Calculated properties

## w-AlN, point defect Ba_Al, charge state -1, free-carrier scattering neglected, defect concentration 1 × 10²⁰ cm⁻³, directionally averaged
r2SCAN + T-matrix and Boltzmann transport results
remark: this method missed its lab check on dopants that give free carriers
κL (300 K, defect mass perturbation only): 133 W/(m·K)

## cubic BAs (space group F-43m), Fe on B's site, neutral, 1 unpaired electron
HSE06 (partly with r2SCAN force constants) + T-matrix and Boltzmann transport results
remark: the same calculation in r2SCAN missed its lab check; leaves out scattering by the defect's spin or reorientation; rough, as its spin state depends on the k-points
lattice thermal conductivity (LTC) with 1 × 10^17 defects/cm^3 at T = 300 K: 1570 W/(m·K)
phonon thermal conductivity at 300 K and a defect density of 1 × 10¹⁸ cm⁻³: 1200 W/(m·K)
phononic thermal conductivity at 300 K with 1 × 10¹⁹ defects per cubic centimetre: 418 W/(m·K)
phononic thermal conductivity at 300 K with 1 × 10²⁰ defects per cubic centimeter: 73.1 W/(m·K)

## 4H-SiC (space group P63mc), Er on C's site, 4H polytype, quasi-cubic (k) C site, charge +2, 1 unpaired electron, Er relaxed off the site, no free-carrier scattering, 1e20 defects/cm³, averaged over directions
PBEsol (partly with r2SCAN force constants) + T-matrix and Boltzmann transport results
remark: the same calculation in r2SCAN missed its lab check on dopants that give free carriers; the defect's scattering is probably a little low; leaves out scattering by the defect's spin or reorientation; from a small supercell, whose images affect the defect strongly
κL (300 K, defect IFC perturbation only): 144 W/(m·K)

## cubic diamond (C), point defect Mnᵢ, charge state +1, free-carrier scattering neglected
HSE06 (partly with r2SCAN force constants) + T-matrix and Boltzmann transport results
remark: the same calculation in r2SCAN missed its lab check on dopants that give free carriers; from a small supercell, whose images affect the defect strongly
lattice thermal conductivity (LTC) with 1 × 10^17 defects/cm^3 at T = 300 K: 2570 W/(m·K)
phonon thermal conductivity at 300 K and a defect density of 1 × 10¹⁸ cm⁻³: 2240 W/(m·K)
phononic thermal conductivity at 300 K with 1 × 10¹⁹ defects per cubic centimetre: 1220 W/(m·K)
phononic thermal conductivity at 300 K with 1 × 10²⁰ defects per cubic centimeter: 354 W/(m·K)

## m-HfO₂, point defect F_O, threefold-coordinated O site, -1 charge state, free-carrier scattering neglected, directionally averaged
HSE06 (partly with r2SCAN force constants) + T-matrix and Boltzmann transport results
remark: the same calculation in r2SCAN missed its lab check on dopants that give free carriers; the defect's scattering is probably a little low; the change in the bonds probably reaches beyond the atoms calculated; the host's anharmonic force constants fit less well than usual
lattice thermal conductivity (LTC) with 1 × 10^17 defects/cm^3 at T = 300 K: 13.1 W/(m·K)
phonon thermal conductivity at 300 K and a defect density of 1 × 10¹⁸ cm⁻³: 13.0 W/(m·K)
phononic thermal conductivity at 300 K with 1 × 10¹⁹ defects per cubic centimetre: 12.9 W/(m·K)
phononic thermal conductivity at 300 K with 1 × 10²⁰ defects per cubic centimeter: 11.5 W/(m·K)
κph (T = 300 K, n_def = 1 × 10²¹ cm⁻³): 7.20 W/(m·K)

## periclase (MgO), point defect Sc_Mg, +1 charge state, 1 × 10²⁰ defects per cm³, excluding phonon scattering by free carriers
r2SCAN + T-matrix and Boltzmann transport results
remark: this method missed its lab check on dopants that give free carriers; the defect's scattering is probably a little low
phonon thermal conductivity at 300 K with mean free paths limited to 20 nm by boundary scattering: 18.0 W/(m·K)
phonon thermal conductivity at 300 K with mean free paths limited to 100 nm by boundary scattering: 29.3 W/(m·K)
phonon thermal conductivity at 300 K with mean free paths limited to 1000 nm by boundary scattering: 39.9 W/(m·K)

## B4 ZnO, point defect Fᵢ, charge state -1, free-carrier scattering neglected, defect concentration 1 × 10²⁰ cm⁻³, directionally averaged
r2SCAN + T-matrix and Boltzmann transport results
remark: this method missed its lab check on dopants that give free carriers; the defect's scattering is probably a little low
phonon thermal conductivity at 300 K with mean free paths limited to 20 nm by boundary scattering: 9.43 W/(m·K)
phonon thermal conductivity at 300 K with mean free paths limited to 100 nm by boundary scattering: 17.4 W/(m·K)
phonon thermal conductivity at 300 K with mean free paths limited to 1000 nm by boundary scattering: 27.5 W/(m·K)

## GaInZnO₄ (space group R3m), point defect Al_Ga, ordered host, 1×10²⁰ defects per cm³ in charge state 0
r2SCAN + T-matrix and Boltzmann transport results
remark: this method missed its lab check; the real, disordered material conducts heat much less well
κL (⊥ c, 300 K): 26.3 W/(m·K)
κph(300 K) along c: 19.4 W/(m·K)

## β-Ga2O3 (space group C2/m), Cr on Ga's site, octahedral Ga site, neutral, 3 unpaired electrons, averaged over directions
r2SCAN + T-matrix and Boltzmann transport results
remark: this method missed its lab check; leaves out scattering by the defect's spin or reorientation
lattice thermal conductivity (LTC) with 1 × 10^17 defects/cm^3 at T = 300 K: 18.7 W/(m·K)
phonon thermal conductivity at 300 K and a defect density of 1 × 10¹⁸ cm⁻³: 18.7 W/(m·K)
phononic thermal conductivity at 300 K with 1 × 10¹⁹ defects per cubic centimetre: 18.7 W/(m·K)
phononic thermal conductivity at 300 K with 1 × 10²⁰ defects per cubic centimeter: 18.3 W/(m·K)
κph (T = 300 K, n_def = 1 × 10²¹ cm⁻³): 15.7 W/(m·K)

## cubic BP, point defect O_P, q = -1, O relaxed off-site, no electron–phonon scattering, defect density 1e20 cm⁻³
HSE06 (partly with r2SCAN force constants) + T-matrix and Boltzmann transport results
remark: the same calculation in r2SCAN missed its lab check on dopants that give free carriers; from a small supercell, whose images affect the defect strongly
κL (300 K, defect mass perturbation only): 432 W/(m·K)
κL (300 K, defect IFC perturbation only): 149 W/(m·K)

## corundum (Al₂O₃), point defect Hᵢ, -1 charge state, 1 × 10²⁰ defects per cm³, excluding phonon scattering by free carriers
HSE06 (partly with r2SCAN force constants) + T-matrix and Boltzmann transport results
remark: the same calculation in r2SCAN missed its lab check on dopants that give free carriers; the defect's scattering is probably a little low
κL (⊥ c, 300 K): 31.7 W/(m·K)
κph(300 K) along c: 33.1 W/(m·K)

## zinc-blende GaAs (space group F-43m), Cl on As's site, charge +2, no free-carrier scattering
PBEsol (partly with r2SCAN force constants) + T-matrix and Boltzmann transport results
remark: the same calculation in r2SCAN missed its lab check on dopants that give free carriers; the defect's scattering is probably a little low
lattice thermal conductivity (LTC) with 1 × 10^17 defects/cm^3 at T = 300 K: 35.9 W/(m·K)
phonon thermal conductivity at 300 K and a defect density of 1 × 10¹⁸ cm⁻³: 35.1 W/(m·K)
phononic thermal conductivity at 300 K with 1 × 10¹⁹ defects per cubic centimetre: 30.4 W/(m·K)
phononic thermal conductivity at 300 K with 1 × 10²⁰ defects per cubic centimeter: 18.0 W/(m·K)
κph (T = 300 K, n_def = 1 × 10²¹ cm⁻³): 6.90 W/(m·K)

## bixbyite In₂O₃, point defect Sn_In, S₆ site of the In sublattice, net charge +1, ignoring scattering by free electrons and holes
PBEsol (partly with r2SCAN force constants) + T-matrix and Boltzmann transport results
remark: the same calculation in r2SCAN missed its lab check on dopants that give free carriers; the defect's scattering is probably a little low
lattice thermal conductivity (LTC) with 1 × 10^17 defects/cm^3 at T = 300 K: 12.8 W/(m·K)
phonon thermal conductivity at 300 K and a defect density of 1 × 10¹⁸ cm⁻³: 12.8 W/(m·K)
phononic thermal conductivity at 300 K with 1 × 10¹⁹ defects per cubic centimetre: 12.8 W/(m·K)
phononic thermal conductivity at 300 K with 1 × 10²⁰ defects per cubic centimeter: 12.6 W/(m·K)
κph (T = 300 K, n_def = 1 × 10²¹ cm⁻³): 11.5 W/(m·K)

## wurtzite GaN (space group P6₃mc), point defect H_N, charge state 0, off-center H resembling a vacancy-interstitial pair, defect density 1e20 cm⁻³, directional average
r2SCAN + T-matrix and Boltzmann transport results
remark: this method missed its lab check
phonon thermal conductivity at 300 K with mean free paths limited to 20 nm by boundary scattering: 16.0 W/(m·K)
phonon thermal conductivity at 300 K with mean free paths limited to 100 nm by boundary scattering: 31.8 W/(m·K)
phonon thermal conductivity at 300 K with mean free paths limited to 1000 nm by boundary scattering: 49.3 W/(m·K)

## zinc-blende InP (space group F4̄3m), point defect O_P, -1 charge state, 1 × 10²⁰ defects per cm³, excluding phonon scattering by free carriers
HSE06 (partly with r2SCAN force constants) + T-matrix and Boltzmann transport results
remark: the same calculation in r2SCAN missed its lab check on dopants that give free carriers; from a small supercell, whose images affect the defect strongly
κL (300 K, defect mass perturbation only): 69.1 W/(m·K)

## beta-Si3N4 (space group P63/m), Sb on Si's site, charge +1, no free-carrier scattering, 1e20 defects/cm³, averaged over directions
HSE06 (partly with r2SCAN force constants) + T-matrix and Boltzmann transport results
remark: the same calculation in r2SCAN missed its lab check on dopants that give free carriers; the defect's scattering is probably a little low; may not be converged in the phonon mesh; this method makes the pure crystal's conductivity far too high
κL (300 K, defect IFC perturbation only): 136 W/(m·K)